Simulation summary

substitutional F at the O site in amorphous InGaZnO$_{4}$, at an O site originally bonded to Ga at 1.86 Å, Ga at 1.90 Å, Zn at 2.06 Å, In at 2.29 Å, Fermi level at the conduction band minimum, against ½F2 and ½O2 by HSE06 (remark: a learned potential made the glass; not checked against measurements; one site in one model) -> formation energy (charge +1) -0.40 eV
interstitial F in non-crystalline In-Zn oxide of metal ratio In:Zn = 1:2, mean over sites, Fermi level at the conduction band minimum, against ½F2 by HSE06 (relaxed in HSE06) (remark: a learned potential made the glass; not checked against measurements) -> formation energy (charge -1) -2.92 eV
interstitial O near the interface of HfO$_{2}$/SiO$_{2}$ on Si(001), 1.1 Å into the amorphous SiO2 from interface 1, the upper (001) face of Si against SiO2, bonded to 2 Si at charge 0, bonded to 2 Si at charge -2, Fermi level at the VBM of Si, against O2 molecules by r²SCAN (remark: one site in one model; not converged with the cell's size; its depth differs with its charge; not checked against measurements) -> formation energy (charge -1) 1.11 eV
CHNC(CH3)NC adsorbed on Ru(10-15) by optB88-vdW//rev-vdW-DF2 (remark: the same calculation in rev-vdW-DF2 missed its lab check) -> formation energy (against CH4(g), NH3(g) and H2(g)) 3.98 eV